First-principles data

Compound & Space group & Theory & Remark & Highest-frequency Γ mode without LO–TO splitting [1/cm] \\
\hline
AgAuBr4 & I4/mcm & r²SCAN+rVV10 & without LO-TO splitting & 230 \\
monoclinic LuNa₃F₆ & P2₁/m, monoclinic & r2SCAN & without LO-TO splitting & 460 \\
rhombohedral Ba₅Se₃Cl₄ & R3̄m, rhombohedral & r²SCAN+rVV10 & without LO-TO splitting & 191 \\
ScAl2CON & R-3m & r2SCAN & without LO-TO splitting & 772 \\
CsSbB6O12 & R3 & r²SCAN+rVV10 & without LO-TO splitting & 1518 \\
orthorhombic LuLiO₂ & Pnma, orthorhombic & r2SCAN & without LO-TO splitting & 692 \\
monoclinic Li₂Br₃ClO₄ & P2, monoclinic & r²SCAN+rVV10 & without LO-TO splitting & 1150 \\
bismoclite (bismuthyl chloride) & - & r²SCAN+D4 & without LO-TO splitting & 487 \\
monoclinic BiPb₂TlTe₄ & C2/m, monoclinic & r²SCAN+rVV10 & without LO-TO splitting & 114 \\
Na2SnF6 & P42/mnm & r²SCAN+rVV10 & without LO-TO splitting & 605 \\
orthorhombic AgTlTe & Pnma, orthorhombic & PBEsol & without LO-TO splitting & 142 \\
trigonal Pb₂SrI₆ & P3̄1m, trigonal & r²SCAN+rVV10 & without LO-TO splitting & 131 \\